Computed values

compound	case	functional	remark	core-electron binding energy shift ΔCEBE of Zn 2p from the Zn mean in the defect-free film [eV]
non-crystalline InGaZnO4	Zn atom (neighbours O at 1.93, 2.06, 2.11 and 2.44 Å; H at 1.71 Å; nearest metal Zn at 2.72 Å; 1.71 Å from the defect) at an O vacancy holding two H (charge 0; as two H on metals; the missing O was bonded to 2 In, 1 Ga and 1 Zn; nearest metals Ga at 2.1 Å, In at 2.2 Å, Zn at 2.3 Å, In at 2.5 Å and Zn at 3.2 Å)	r2SCAN ΔSCF	not checked against measurements; a learned potential made the glass	-0.43
amorphous ternary oxide containing gallium and zinc in a mole ratio of 1 to 5	Zn atom (with a share of the trapped electrons; neighbours O at 1.95, 2.08 and 2.09 Å; nearest metal Zn at 2.49 Å; 1.3 Å from the defect) at an O vacancy (charge 0; the missing O was bonded to 1 Ga and 3 Zn; nearest metals Zn at 1.3 Å, Zn at 1.6 Å, Zn at 1.8 Å, Ga at 2.3 Å and Zn at 3.3 Å)	r2SCAN ΔSCF	not checked against measurements; a learned potential made the glass	0.34
amorphous ternary oxide containing indium and zinc in a mole ratio of 1 to 3	Zn atom (neighbours O at 1.87, 1.97, 2.07 and 2.20 Å; nearest metal Zn at 2.70 Å; 2.6 Å from the defect) at an O vacancy (charge +2; the missing O was bonded to 1 In and 3 Zn; nearest metals Zn at 1.7 Å, In at 2.0 Å, Zn at 2.6 Å, Zn at 3.1 Å and Zn at 3.2 Å)	r2SCAN ΔSCF	not checked against measurements; a learned potential made the glass; without the cell's charged background, about 0.2 eV higher per unit of positive charge	0.54
a-In–Ga–Zn–O with cation ratio In:Ga:Zn = 5:1:6	Zn atom (neighbours O at 1.90, 1.90, 2.04 and 2.22 Å; nearest metal Zn at 2.88 Å; 2.04 Å from the defect) at an O vacancy (charge +2; the missing O was bonded to 1 In and 3 Zn; nearest metals Zn at 2.0 Å, In at 2.3 Å, Zn at 2.4 Å, Zn at 2.5 Å and In at 3.6 Å)	HSE06 ΔSCF on r2SCAN geometries	not checked against measurements; a learned potential made the glass; without the cell's charged background, about 0.2 eV higher per unit of positive charge	0.71
amorphous In-Zn oxide (In:Zn = 1:1)	Zn atom (neighbours O at 1.90, 1.95 and 2.00 Å; H at 1.69 Å; nearest metal In at 3.06 Å; 1.69 Å from the defect) at interstitial H (charge -1; as H on metal; nearest metals Zn at 1.7 Å, In at 1.8 Å, Zn at 2.5 Å, In at 2.8 Å and Zn at 3.3 Å)	r2SCAN ΔSCF	not checked against measurements; a learned potential made the glass; usually not the lowest form at this charge; without the cell's charged background, about 0.2 eV higher per unit of positive charge	-0.13
a-In–Ga–Zn–O with cation ratio In:Ga:Zn = 1:3:2	Zn atom (neighbours O at 2.01, 2.04, 2.05, 2.19 and 2.33 Å; nearest metal Zn at 2.93 Å; 2.93 Å from the defect) at interstitial H (charge +1; as a hydroxyl; nearest metals Ga at 2.4 Å, Zn at 2.5 Å, Zn at 2.8 Å, Zn at 2.9 Å and Zn at 2.9 Å)	r2SCAN ΔSCF	not checked against measurements; a learned potential made the glass; without the cell's charged background, about 0.2 eV higher per unit of positive charge	0.50
a-In–Ga–Zn–O with cation ratio In:Ga:Zn = 2:1:1	Zn atom (neighbours O at 1.91, 2.02, 2.02 and 2.08 Å; nearest metal In at 3.10 Å; 2.41 Å from the defect) at interstitial H (charge +1; as a hydroxyl; nearest metals Zn at 2.4 Å, In at 2.6 Å, Zn at 2.6 Å, Ga at 2.7 Å and In at 2.8 Å)	r2SCAN ΔSCF	not checked against measurements; a learned potential made the glass; includes a lasting rearrangement of the glass; without the cell's charged background, about 0.2 eV higher per unit of positive charge	0.32
a-In–Ga–Zn–O with cation ratio In:Ga:Zn = 4:2:3	Zn atom (neighbours O at 1.89, 1.94, 2.03 and 2.12 Å; nearest metal Zn at 2.99 Å), melt-quench model no. 3, without defects	HSE06 ΔSCF on r2SCAN geometries	not checked against measurements; a learned potential made the glass	-0.10